Computed values

* tetragonal LiAlI4 (lithium aluminum iodide) (I-4, #82): DD-RSH-CAM with spin-orbit coupling computed DD-RSH-CAM minimum direct gap minus fundamental gap 0.11 eV
* Ag2Mo2O7 (P-1): DD-RSH-CAM with spin-orbit coupling computed DD-RSH-CAM minimum direct gap minus fundamental gap 0.03 eV